Simulation summary

Formula & Symmetry & Method & Zn-3d N(EF) per eV per Zn atom & Ga-4s N(EF) per eV per Ga atom & Ga-4p N(EF) per eV per Ga atom \\
\hline
Mg₅Zn₁₂Ga₂ & C2/m & r²SCAN & 0.007 & 0.067 & 0.34 \\